First-principles data

1. alpha-Al2O3 [R-3c], C on O's site next to F on O's site, charge -3, C1 symmetry: HSE06 at r2SCAN's lattice C–Al separation averaged over 3 neighbours of the defect's carbon atom (80-site supercell, single-k-point sampling) 1.909 angstrom, shortest F–Al bond length at the defect (80-site supercell, single k-point) 1.782 angstrom